DFT results

RPBE run on coincidence interface of Si-terminated CoSi2(111) with N-terminated wurtzite AlN(000-1), 9:13 supercell match, relative rotation 13.9°, with the strain (0.7% and 0.7%) applied to AlN (remark: not checked against measurements; an idealized interface) finished: cleavage work within the CoSi2 film or substrate, leaving its interfacial layer attached = 2.19 J/m^2
r²SCAN run on coincidence interface of Si-terminated CoSi2(111) with bcc Ta(110), heterointerface cell of 5:8 surface cells at 24.7°, Ta lattice strained to fit by 0.5% and -1.5% (remark: not checked against measurements; an idealized interface) finished: cleavage work within the CoSi2 film or substrate, leaving its interfacial layer attached = 3.05 J/m^2
r2SCAN+rVV10 run on coincidence interface of Si-terminated CoSi2(111) with Si-terminated 3C-SiC(111), 9:13 supercell match, relative rotation 13.9°, with the strain (1.5% and 1.5%) applied to SiC (remark: not checked against measurements; an idealized interface) finished: cleavage work within the CoSi2 film or substrate, leaving its interfacial layer attached = 3.57 J/m^2